First-principles data

compound	method	remark	result
film of half-Heusler DyNiSb (100) on hexagonal BeO (11-20)	r2SCAN+rVV10 with HSE06 band edges	4f levels left out	VBO (film relative to the substrate) 5.20 eV; CBO (film relative to the substrate) -3.96 eV
Hf2Si on Si(001), with segregated P	r²SCAN	-	energy per unit interface area 0.94 J/m2
In (101) coating on TiSi2 (111) (C54 type)	r2SCAN+rVV10	-	interface separation energy 1.20 J/m2; work of adhesion Wad (at most 2γ_metal) 1.03 J/m2; wetting angle θ 0 degrees; equilibrium interfacial distance d0 1.87 Å
amorphous HfO2 on In2AsP	r2SCAN with hybrid band edges	a learned potential made the glass; this method failed its lab check	conduction-edge offset (barrier for electrons) 2.99 eV; valence-edge offset (barrier for holes) 2.499 eV